{"formula": "CeO5Se", "sg": "C2/c", "xc": "r2SCAN shifted to the HSE06 gap", "n_∞": 1.80, "ε_inf": 3.24, "n at 589 nm": 1.84, "long-wavelength Δn": 0.261, "Δn at 589 nm": 0.290, "V-number": 27}
{"formula": "GaFrO2", "sg": "Ima2", "xc": "r2SCAN shifted to the HSE06 gap", "n_∞": 1.83, "ε_inf": 3.36, "n at 589 nm": 1.86, "long-wavelength Δn": 0.007, "Δn at 589 nm": 0.007, "V-number": 40}
{"formula": "Li4TmY3Se8", "sg": "R-3m", "xc": "r2SCAN shifted to the HSE06 gap", "n_∞": 2.45, "ε_inf": 6.02, "n at 589 nm": 2.62, "long-wavelength Δn": 0.100, "Δn at 589 nm": 0.137, "direct-transition absorption onset at α = 1 × 10⁴ cm⁻¹ [eV]": 3.55}
{"formula": "Zn2PbSrO2S2", "sg": "P3m1", "xc": "r2SCAN shifted to the HSE06 gap", "n_∞": 2.30, "ε_inf": 5.27, "n at 589 nm": 2.41, "long-wavelength Δn": 0.109, "Δn at 589 nm": 0.128, "V-number": 14}
{"formula": "Pu4RbO12", "sg": "C2/m", "xc": "r2SCAN shifted to the HSE06 gap", "n_∞": 2.36, "ε_inf": 5.56, "n at 589 nm": 2.30, "long-wavelength Δn": 0.107, "Δn at 589 nm": 0.930, "direct-transition absorption onset at α = 1 × 10⁴ cm⁻¹ [eV]": 1.57}
{"formula": "Rh5RbS8", "sg": "C2/m", "xc": "r2SCAN shifted to the HSE06 gap", "n_∞": 3.60, "ε_inf": 12.9, "n at 589 nm": 4.83, "long-wavelength Δn": 0.321, "Δn at 589 nm": 1.206, "direct-transition absorption onset at α = 1 × 10⁴ cm⁻¹ [eV]": 1.75}
{"formula": "IrAgK2Cl6", "sg": "R-3", "xc": "r2SCAN+rVV10 shifted to the HSE06 gap", "n_∞": 2.01, "ε_inf": 4.03, "n at 589 nm": 2.10, "long-wavelength Δn": 0.022, "Δn at 589 nm": 0.024, "direct-transition absorption onset at α = 1 × 10⁴ cm⁻¹ [eV]": 2.87}
{"formula": "K2Li2PuS4", "sg": "C2/m", "xc": "r2SCAN shifted to the HSE06 gap", "n_∞": 2.16, "ε_inf": 4.66, "n at 589 nm": 2.44, "long-wavelength Δn": 0.176, "Δn at 589 nm": 0.517, "direct-transition absorption onset at α = 1 × 10⁴ cm⁻¹ [eV]": 2.10}
{"formula": "Sc2CdSe4", "sg": "Fd-3m", "xc": "r2SCAN+rVV10 shifted to the HSE06 gap", "n_∞": 2.69, "ε_inf": 7.24, "n at 589 nm": 2.97, "direct-transition absorption onset at α = 1 × 10⁴ cm⁻¹ [eV]": 1.47, "calculated absorption onset energy minus bandgap [eV]": 0.12, "direct-transition absorption onset at α = 10 × 10⁴ cm⁻¹ [eV]": 2.95}
{"formula": "SrB2S4", "sg": "P21/c", "xc": "r2SCAN shifted to the HSE06 gap", "n_∞": 2.22, "ε_inf": 4.92, "n at 589 nm": 2.29, "long-wavelength Δn": 0.060, "Δn at 589 nm": 0.069, "V-number": 25}
{"formula": "CeAg2Rb3F9", "sg": "P-3m1", "xc": "r2SCAN shifted to the HSE06 gap", "n_∞": 1.84, "ε_inf": 3.40, "n at 589 nm": 2.51, "long-wavelength Δn": 0.115, "Δn at 589 nm": 1.033, "direct-transition absorption onset at α = 1 × 10⁴ cm⁻¹ [eV]": 1.34}
{"formula": "SrTe2", "sg": "I4/mcm", "xc": "r2SCAN+rVV10 shifted to the HSE06 gap", "n_∞": 2.85, "ε_inf": 8.13, "n at 589 nm": 3.64, "long-wavelength Δn": 0.699, "Δn at 589 nm": 1.433, "direct-transition absorption onset at α = 1 × 10⁴ cm⁻¹ [eV]": 2.09}